Task: estimate the MACE-MPA-0 (machine-learned potential) result for Cd3LiO4Rb (Cm).
Answer: K_0 59 GPa

Q: What does HSE06 hybrid DFT give for Sr2PtZn3 (R-3m)?
A: The K_0 is 54 GPa.

Task: estimate the HSE06 hybrid DFT result for Nb2RuCu (P4/mmm).
Answer: K_0 215 GPa

Task: estimate the PET-OMat-S (machine-learned potential) result for CoCuAl2 (Pmc21).
Answer: K_0 132 GPa

Task: estimate the DFT (PBEsol) result for BiMg2Na2Sb (P4mm).
Answer: K_0 27 GPa

Task: estimate the EAM (force field) result for AgCu2Pt (Cmmm) (remark: doubtful: it relaxed to a cell whose proportions differ from the given one's by over 8%).
Answer: K_0 136 GPa

Q: What does GFN1-xTB (tight binding) give for B2NP (Pmn21)?
A: The K_0 is 230 GPa.

Q: What does DFT-LDA give for AcCsSe2 (P63/mmc)?
A: The K_0 is 35 GPa.

Q: What does DFT (PBEsol) give for CaYIr4 (F-43m)?
A: The K_0 is 202 GPa.

Q: What does PET-OMat-S (machine-learned potential) give for Mn2N (dimanganese nitride) (P63/mmc)?
A: The K_0 is 348 GPa.

Task: estimate the r2SCAN meta-GGA result for ordered Cs0.5Rb0.5PbF3 (Pm).
Answer: K_0 12 GPa

Task: estimate the PET-OMAD-S (machine-learned potential) result for TaMoRu3Ir3 (P-6m2).
Answer: K_0 311 GPa